Simulation summary

DFT-r2SCAN predicts that Ba12Au5O2 (space group C2/m) has a resistivity times mean free path along worst axis of 85.2 ×10⁻¹⁶ Ω m².
DFT-r2SCAN gives Ag5Au2Zn5 (space group C2/m) a resistivity times mean free path along worst axis of 13.3 ×10⁻¹⁶ Ω m².
DFT-r2SCAN gives In2Ga4Bi (space group P2/m) a resistivity times mean free path along worst axis of 16.6 ×10⁻¹⁶ Ω m².
DFT-r2SCAN gives La2CrC2 (space group C2/m) a resistivity times mean free path along worst axis of 98.4 ×10⁻¹⁶ Ω m².
DFT-r2SCAN gives V2FePd (space group P4/mmm) a resistivity times mean free path along worst axis of 35.5 ×10⁻¹⁶ Ω m².
r2SCAN+rVV10 predicts that Ba2GaSb2 (space group Ibam) has a resistivity times mean free path along worst axis of 104 ×10⁻¹⁶ Ω m².
DFT-r2SCAN gives Sc5MgGa4 (space group P4/mmm) a resistivity times mean free path along worst axis of 47.6 ×10⁻¹⁶ Ω m².
DFT-r2SCAN predicts that Ni5Zn4Ga (space group P4/mmm) has a resistivity times mean free path along worst axis of 12.2 ×10⁻¹⁶ Ω m².
DFT-r2SCAN gives Ru2CrGa (space group P4/mmm) a resistivity times mean free path along worst axis of 166 ×10⁻¹⁶ Ω m².
r2SCAN+rVV10 predicts that MgAlC (space group R-3m) has a resistivity times mean free path along worst axis of 79.7 ×10⁻¹⁶ Ω m².
DFT-r2SCAN predicts that MnPt5As (space group P4/mmm) has a resistivity times mean free path along worst axis of 14.3 ×10⁻¹⁶ Ω m² and a spin polarisation of current of 36 %.
DFT-r2SCAN predicts that CaAl6 (space group P4/nbm) has a resistivity times mean free path along worst axis of 38.5 ×10⁻¹⁶ Ω m².